DFT results

compound	symmetry	system	functional	remark	result
cubic diamond (carbon)	-	magnesium–boron defect pair (Mg_C–B_C), spin-1/2 center with charge 0, near-Cs symmetry	PBEsol on HSE06 geometries	-	total spin population on the B atoms 0.00 electrons; total spin population on the C atoms 0.94 electrons; total spin population on the Mg atoms 0.06 electrons
SiH₂Cl₂/NiSi(111) adsorption system (Ni/Si-terminated, 7.8 Ni/nm² preadsorbed)	-	A = 1.16 nm²	optB88-vdW//rev-vdW-DF2	the same calculation in rev-vdW-DF2 missed its lab check on clean surfaces; a pose with a barely broken bond is lower; an adsorbed state may be short-lived; it may split as it lands; it binds differently on the clean surface	ΔE_ads relative to the clean surface (positive = weaker adsorption) -1.22 eV
atomic N adsorbed on hydroxylated monoclinic ZrO2(-111), with 2.3 terminal OH, 2.3 bridging OH and 2.3 H2O per nm²	-	coverage 0.75 per nm²	RPBE-D3//r2SCAN+rVV10	not checked against measurements; at best metastable, as a reacted form is lower in r2SCAN+rVV10; a bond of the surface opens	adsorption energy, negative when adsorption is favourable -1.76 eV; E_ads (vs. ½ N₂) 3.29 eV
o-hafnium oxide	Pca2₁	scandium substituting for hafnium (Sc_Hf), spin-polarized, total moment 2 μB at charge state +1 and 1 μB at charge state 0	HSE06 hybrid DFT	the same atoms are lower as another defect	generalised configuration coordinate offset ΔQ between the +1 and 0 charge states 3.24 amu^½ Å; maximum displacement of any atom between the q = +1 and q = 0 geometries 0.16 Å
a-Nb₂O₅	-	reaction Nb-O + HBr → Nb-Br + H-O of one molecule with one Nb-O bond, at one 2.15 Å bond selected for low product energy, attacked Nb coordinated by 6 O, leaving O by 3 Nb, Nb–O–Nb angles of 100° and 103° to the breaking bond	r2SCAN+rVV10	this method missed its lab check on reaction energies; a learned potential made the glass; other bonds change too; the search is unsure in glasses with a metal; the molecule splits at another bond first; the attacked bond doesn't fully break	energy change on reaction, starting from the free gas and the gas-free glass (negative when favoured) -0.81 eV
cubic InAl₃As₄	P4̄3m	chlorine substituting for arsenic (Cl_As), ordered compound, μi set to the pure elements	HSE06 hybrid DFT	not checked against measurements	E_form (EF at midgap) 1.08 eV; thermodynamically stable charge state at EF = E_VBM + Eg/2 2 e; formation energy in the +2 charge state with the Fermi level at the valence band maximum -1.07 eV; formation energy in the 0 charge state with the Fermi level at the valence band maximum 1.41 eV
hydroxylated rutile SnO2(110), with 4.7 terminal OH and 4.7 bridging OH per nm²	-	surface O atom (bonded to Sn, and to Ti of the adsorbate; level with the adsorbate-free surface's top heavy atom) beside the adsorbed product of the step O-H* + TiCl4 → O-TiCl3* + HCl, coverage 0.78 per nm²	r2SCAN ΔSCF on r2SCAN+rVV10 geometries	its lab check passed, but had no case like this; the product may have lower forms	O 1s BE (vs. E_vac of the adsorbate-free surface, one-point calibration to experiment) 535.66 eV; O 1s chemical shift referenced to the substrate's own O 1s line -0.34 eV; initial-state O 1s chemical shift referenced to the substrate signal -0.36 eV; final-state term of ΔEB(O 1s) relative to the substrate peak 0.02 eV
amorphous In-Zn-O with In:Zn = 1:3	-	O atom (of a hydroxyl; neighbours Zn at 2.09 Å (which has 4 O), In at 2.19 Å (6 O), In at 2.34 Å (6 O); H at 0.986 Å; 0.99 Å from the defect) at interstitial H (charge +1; as a hydroxyl; nearest metals Zn at 2.4 Å, Zn at 2.4 Å, Zn at 2.6 Å, In at 2.6 Å and In at 2.9 Å), smeared by 1 eV, energy axis anchored to the peak position measured for ZnO	r2SCAN with a full core hole	such values missed their lab check; a learned potential made the glass	O K-edge onset energy (σ = 0.25 Mb) 533.53 eV; spectral centroid Ec of the oxygen K-edge absorption in the range 528 to 548 eV 539.24 eV; 1st peak energy in O K-XANES (of 2 peaks) 535.7 eV; O K-edge photoabsorption peak location (no. 2 of 2) 539.0 eV
2H-aluminum nitride	-	zinc–lithium defect pair (Zn_Al–Li_Al), charge 0, spin 3/2, about Cs symmetry, nucleus: Zn with 4 N at 1.98 to 2.04 Å, part of the defect, 3.78 Å from the atom with the most spin	PBEsol on HSE06 geometries	the isotropic part lacks core polarization	isotropic part of the zinc-67 hyperfine coupling -8.61 MHz; ⁶⁷Zn anisotropic hyperfine constant b (A∥ = a + 2b) 2.20 MHz
orthorhombic Pca2_1 HfO₂ with Al and Gd on 6.25% and 6.25% of the cation sites and compensating V_O on 3.12% of the O sites	-	zero stress, single Hf₂₈Al₂Gd₂O₆₂ SQS, single domain, axis 1 ∥ long axis, axis 3 ∥ P (fluorite reference)	r2SCAN+rVV10	the polar phase is strongly distorted; functionals disagree widely	clamped-ion piezoelectric coefficient e33 0.34 C/m²; internal-strain term of e33 -0.74 C/m²
the gas-phase ligand exchange Nb(CH3O)5 + SiH3N(CH3)2 → Nb(N(CH3)2)(CH3O)4 + SiH3OCH3	-	-	r2SCAN-D4//ωB97X-D3(BJ)	not checked against measurements	enthalpy change of the reaction at 298 K 8.2 kJ/mol
hydroxylated tetragonal SrTiO₃(001) (SrO termination, reconstructed) with Sr-Sr bridging OH and lattice OH, after replacing 6.6 OH per nm² with Br	-	removal of one surface atom as SrBr2(g), cell area 1.21 nm²	HSE06//r2SCAN+rVV10	not checked against measurements; a rebuilt layer, which a real surface needn't reach; an upper bound	energy of removal at the most favourable site found, using surface ligands where any are needed 2.46 eV
reaction CH3OH* → CH3* + OH* on Rh(111) precovered with 2.5 Me-amd per nm²	-	1.57 nm² cell, Me-amd: N,N'-dimethylacetamidinate	harmonic transition-state theory on RPBE//rev-vdW-DF2	the barrier may be too high, as the path starts above the reactants' lowest state	log10 of the forward rate coefficient in s⁻¹ at 200 °C -11.6; log10 of the forward rate coefficient in s⁻¹ at 300 °C -7.4; log10 of the forward rate coefficient in s⁻¹ at 400 °C -4.4; log10 of the reverse rate coefficient in s⁻¹ per surface site at 300 °C, for unit coverages of the reacting species -2.7; log10(sr) at 300 °C, with sr the reactive sticking coefficient without blocking by the layer -22.7
Si dangling bond back-bonded to three Si atoms near the HfSiO₄/Si(001) interface	-	0.6 Å into the Si from interface 1, the upper (001) face of Si against HfSiO4, total charge 0, reaction: Si• + HF → Si-F + H	HSE06 hybrid DFT	one path at one site in one model; not checked against measurements	ΔE_rxn (separated reactants → separated products) 0.48 eV
reaction of Ti(CH₃O)₃Br with CH₃OH to form Ti(CH₃O)₄ and HBr in the gas phase	-	-	r2SCAN-D4//ωB97X-D3(BJ)	the same calculation in ωB97M-V missed its lab check on transition metals' reaction enthalpies	enthalpy change of the reaction at 298 K 35.0 kJ/mol
Ge dangling bond bonded to two Si atoms and one Ge atom near the interface between SiO₂ and fully relaxed Si₀.₅Ge₀.₅(001)	-	1.4 Å into the Si0.5Ge0.5 from interface 1, total charge +1, reaction: Ge-H → bare Ge + H in a nearby bond	HISS + transition-state theory with a kT/h prefactor	one path at one site in one model; the same calculation in HSE06 missed its lab check	log10 k_−1 (k_−1 in s⁻¹, reverse step, ZPE-corrected) at 125 °C 5.5; log10 k_−1 (k_−1 in s⁻¹, reverse step, ZPE-corrected) at 400 °C 8.8
zircon-type hafnium silicate	-	manganese substituting for hafnium (Mn_Hf), charge +2, spin 5/2, about Cs symmetry, nucleus: Hf with 8 O at 2.07 to 2.34 Å, 3.37 Å from the atom with the most spin	r2SCAN on HSE06 geometries	-	Voronoi atomic spin population ρ 0.001 electrons
tetragonal (P42/nmc) HfO2 with Eu on 18.8% of the cation sites and compensating vacancies on 4.69% of the O sites	-	stress-free, one quasi-random Hf26Eu6O61 cell	DFT-LDA	the same calculation in r2SCAN+rVV10 missed its lab check; the polar phase is strongly distorted; a more distorted form of the stress-free polar phase is lower; the tetragonal cell is distorted, and is tetragonal only on average; nearer to cubic than to tetragonal	energy relative to the polar orthorhombic Pca2_1 phase -106.2 meV per formula unit
β-Si3N4(0001) with 6.0 NH2 and 6.0 NH per nm²	-	reaction B-N-H* + Ti(NMe2)4 → B-N-Ti(NMe2)3* + HNMe2 (next cycle's ligand exchange; following N-H* + BCl3 → N-BCl2* + HCl and then N-BCl2* + NH3 → N-BCl(NH2)* + HCl and then N-BCl(NH2)* + NH3 → N-B(NH2)2* + HCl; the grafted B is bonded to one NH of the surface), 1.50 nm² cell	r2SCAN+rVV10	this method missed its lab check on barriers	reaction barrier with respect to the adsorbed initial state 0.60 eV; ΔE‡ relative to separated reactants -0.16 eV; Ea,rev (from adsorbed products) 0.81 eV; effective activation barrier E_eff (maximum height of any state above any preceding state, desorption included) 0.60 eV
CdS	F-43m	in tension along [100], other stresses relaxed	RPBE	the same calculation in r2SCAN missed its lab check; in r2SCAN an instability sets in before the peak	theoretical tensile strength, taken at the first true-stress peak 18.9 GPa
W at the coincidence interface of Cu(111) with Si-terminated 3C-SiC(111)	-	substituting on the most compressed Cu site, one solute atom per 0.72 nm², matched at 13:9 surface cells, rotated by 13.9°, SiC strained by -1.4% and -1.4%	r2SCAN meta-GGA	not checked against measurements; an idealized interface, with no sites tried inside the SiC	solute segregation energy, referenced to a substitutional site in bulk Cu (negative values favour segregation) -0.29 eV
fcc nickel	-	diffusion of the Mn_Ni-V_Ni complex, path: the lowest for long-range travel	RPBE	-	diffusion barrier 1.04 eV
formation of CH₃C(CH₃)OH* and H* from CH₃CH(CH₃)OH* on the Mo(110) slab with EtCp preadsorbed at a surface density of 2.3 nm⁻²	-	A = 1.75 nm²	harmonic transition-state theory on r2SCAN+rVV10//rev-vdW-DF2	the same calculation in rev-vdW-DF2 missed its lab check on clean surfaces' barriers; may be too fast, as any rise to the separated fragments isn't counted	log10 of the forward rate coefficient in s⁻¹ at 200 °C -0.1; log10 of the forward rate coefficient in s⁻¹ at 300 °C 2.1; log10 of the forward rate coefficient in s⁻¹ at 400 °C 3.7; log10(sr) at 300 °C, with sr the reactive sticking coefficient without blocking by the layer -9.0
amorphous In-Zn oxide (In:Zn = 5:1)	-	In atom (bonded to 6 O at 2.09 to 2.38 Å), defect-free, quenched sample 6	r2SCAN with semicore states	such values missed their lab check, which had only other elements; a learned potential made the glass	nuclear quadrupole interaction constant C_Q(¹¹⁵In) 307 MHz